First-principles data

According to scalar-relativistic r2SCAN, the isolated neutral Ru–Ag diatomic system (lowest electronic state found, spin-unrestricted) has a difference between the numbers of majority- and minority-spin electrons at 0.35 Å of 5, a difference between the numbers of majority- and minority-spin electrons at 0.4 Å of 3, a difference between the numbers of majority- and minority-spin electrons at 0.45 Å of 3, a difference between the numbers of majority- and minority-spin electrons at 0.7 Å of 3, a difference between the numbers of majority- and minority-spin electrons at 0.8 Å of 3 and a difference between the numbers of majority- and minority-spin electrons at 0.9 Å of 3.
According to harmonic transition-state theory on optB88-vdW//rev-vdW-DF2, the reaction SiI3(a) → SiI2(a) + I(a) on RhSi(011) in the MnP structure with Si termination (axes b < a < c) (remark: the same calculation in rev-vdW-DF2 missed its lab check on barriers; no saddle, as the path falls straight to the products; a reactant or product has no intact minimum) has a log10 of the site-normalized backward rate constant in s⁻¹ at unit coverages, 300 °C of 8.1.
At the r2SCAN+rVV10 level, RuO4 adsorbed on a full inhibitor layer of thiophene (bound by thiophene → C4H3S* + ½ H2; 3.9 per nm²), less one molecule per cell, on pristine TiN(100) (1.78 nm² cell) shows a d_min(O_molecule–Ti_surface) of 1.76 Å, a Ru height of the precursor above the pristine layer's top heavy atom of -1.1 Å and a net Bader charge on the adsorbed molecule of -1.53 e.
According to rev-vdW-DF2, Si2Cl6* on Si-terminated TaSi2(10-12) (remark: this method missed its lab check on binding energies) has a G_ads (harmonic), 10 Pa, 200 °C of 0.79 eV, a G_ads (harmonic), 10 Pa, 300 °C of 1.05 eV and a G_ads (harmonic), 10 Pa, 400 °C of 1.31 eV.
At the r2SCAN+rVV10 level, P21/c HfO2 with 12.5% of the cations replaced by Ce (stress-free, one quasi-random Hf28Ce4O64 cell) shows an effective coordination of Ce atoms of 6.7, a mean Ce bond length of 2.252 Å, an effective coordination of Hf atoms of 6.7, a mean Hf bond length of 2.132 Å, an effective coordination of O atoms of 3.4 and a mean O bond length of 2.144 Å.
At the r2SCAN+rVV10//PBE0-D3(BJ) level, the gas-phase reaction BH2OC(CF3)(CHC(CF3)(O)) → BOC(CF3)(CHC(CF3)(O)) + H2 (remark: not checked against measurements) shows a ΔHr(T = 298 K) of 188.7 kJ/mol.
According to PBEsol ΔSCF on r2SCAN+rVV10 geometries, a Cl atom (bonded to Ir of the surface) of reacted HCl (split into Cl (on Ir) and H (on Ir)) on Ir(111) with one fcc-bound O atom per four top-layer Ir atoms (2×2 periodicity) (coverage 0.98 per nm²) (remark: other products may be lower) has a binding energy of the Cl 2p3/2 photoemission line (zero at the Fermi level, calibrated using one measured line) of 197.01 eV.
According to r2SCAN+rVV10//rev-vdW-DF2, the reaction CHCHCHCHCCHC* + O* → CCHCHCHCCHC* + OH* on Rh(111) (remark: the same calculation in rev-vdW-DF2 missed its lab check; the slab's lower magnetic state isn't used) has an activation barrier with respect to the separately adsorbed reactants of 1.46 eV.
At the B2GP-PLYP-D3(BJ)//ωB97X-D3(BJ) level, the gas-phase electron-impact dissociative ionization OsBr4 + e⁻ → Br⁺ + OsBr3 + 2e⁻ (remark: not checked against measurements; a ground state's spin is unsure) shows a thermodynamic threshold energy at 0 K of 14.49 eV.
According to PBEsol, Ca-doped m-Hf0.5Zr0.5O2 (P21/c), 3.12 cat% Ca, with 1.56% compensating O vacancies (clamped to the polar phase's (111) plane at 0% biaxial strain, in its own lowest orientation, one quasi-random Zr16Hf15CaO63 cell) (remark: not checked against measurements; the monoclinic phase is strongly distorted) has a mean strain-clamped static permittivity, electronic plus ionic of 27.0, an out-of-plane static dielectric constant at constant strain, long axis about 55° and twofold axis about 55° off the film normal, the normal lying in its acute angle of 22.7, a ⟨ε∞⟩ of 5.06, a smallest principal static relative permittivity, strain-clamped of 17.3, a second-largest principal static permittivity at constant strain of 24.3 and a largest eigenvalue of the static dielectric tensor at fixed strain of 39.4.
According to r2SCAN + a Boltzmann size-effect model, NbPd2 in Immm ((100) top surface, current along [010], single crystal with fully diffuse surfaces) (remark: not checked against measurements; its bulk resistivity comes from a calculation that missed its lab check) has a 295 K resistivity of a 5 nm-thick film of 19.1 uOhm cm, a 295 K resistivity of a 10 nm-thick film of 15.1 uOhm cm and a 295 K resistivity of a 20 nm-thick film of 12.9 uOhm cm.
At the RPBE level, substitutional Sc (Sc_Ni) in nickel (Ni) shows a solute local moment of -0.2 μB and a defect-induced change in total magnetic moment of -3.0 μB.
According to r2SCAN with semicore states, an O atom (bonded to 3 In at 2.02 to 2.10 Å) in amorphous InGaZnO4 of low density (5.24 g/cm³) (defect-free, quenched sample 4) (remark: such values missed their lab check; a learned potential made the glass) has an oxygen-17 quadrupolar coupling C_Q of 4.71 MHz.
According to harmonic transition-state theory on optB88-vdW//rev-vdW-DF2, the dissociation of adsorbed AlCl3F into adsorbed AlCl3 and F on the Al/Rh-terminated RhAl(110) surface (remark: the same calculation in rev-vdW-DF2 missed its lab check on barriers; only an estimate, as no saddle converged) has a 200 °C forward rate constant, log10(k/s⁻¹) of -1.4, a 300 °C forward rate constant, log10(k/s⁻¹) of 1.1, a 400 °C forward rate constant, log10(k/s⁻¹) of 2.8 and a log10 of the site-normalized backward rate constant in s⁻¹ at unit coverages, 300 °C of 4.4.
According to RPA+rSE@PBEsol//r2SCAN+rVV10, AlMe2Cl adsorbate on Ge(100)-(2×1) with every dimer atom carrying one Cl (coverage 0.78 per nm², intact) (remark: not checked against measurements; counts from the monomer, though the vapour can be largely dimers; at best metastable, as a reacted form is lower in r2SCAN+rVV10) has an Ead (negative values indicate attraction to the surface) of -0.71 eV.
At the RPBE on rescaled r2SCAN geometries level, a free-standing 1.32 nm diameter [110] nanowire of CoSi2 in Fm-3m (41 atoms per repeat, as Co14Si27, 300 K, current along the wire) (remark: not checked against measurements; functionals differ widely on its moments; its moments gain little, and may vanish with more k-points) shows a ballistic conductance of 10.4 G₀, a Sharvin conductance per unit area of 0.575 ×10¹⁵ S/m², a ballistic conductance per unit area relative to bulk of 0.734, a ratio of electrical conductivity to that of the bulk for a common constant relaxation time of 0.392 and a majority-spin fraction of the ballistic conductance of 52 %.